DFT results

r²SCAN gives Pt on Ga's site in CuAu-ordered GaAlAs2 (space group P-4m2) (an ordered alloy) (remark: this charge state isn't settled) a d_NN(Pt–As) at q = +1 of 2.44 Å, an off-centre displacement of the Pt atom at charge +1 of 0.03 Å, a d_NN(Pt–As) at q = 0 of 2.44 Å, an off-centre displacement of the Pt atom at charge 0 of 0.09 Å, a d_NN(Pt–As) at q = -1 of 2.45 Å and an off-centre displacement of the Pt atom at charge -1 of 0.08 Å.
DD-RSH-CAM gives platinum substituting for gallium (Pt_{Ga}) in zinc blende GaAs a d_NN(Pt–As) at q = +1 of 2.38 Å, an off-centre displacement of the Pt atom at charge +1 of 0.20 Å, a d_NN(Pt–As) at q = 0 of 2.40 Å, an off-centre displacement of the Pt atom at charge 0 of 0.15 Å, a d_NN(Pt–As) at q = -1 of 2.37 Å and an off-centre displacement of the Pt atom at charge -1 of 0.05 Å.